Computed values

Q: What does r²SCAN with half a core hole give for an O atom (of a hydroxyl; neighbours Ga at 1.85 Å (which has 4 O), Ga at 2.14 Å (5 O); H at 0.992 Å; 0.99 Å from the defect) at interstitial H (charge +1; as a hydroxyl; nearest metals Ga at 2.3 Å, Ga at 2.6 Å, In at 2.8 Å, In at 3.1 Å and In at 3.1 Å) in amorphous InGaZnO<sub>4</sub> quenched at 3 K/ps (broadening = 1 eV, energy calibrated to expt. ZnO peak) (remark: such values missed their lab check; a learned potential made the glass)?
A: The O K-edge XANES onset energy at σ = 0.25 Mb is 533.47 eV, the centre of gravity of the oxygen K-edge X-ray absorption spectrum over 528–548 eV is 540.34 eV, the O K-edge NEXAFS peak position (1st of 2) is 535.1 eV and the hν at the 2nd of 2 O K-edge absorption maxima is 540.7 eV.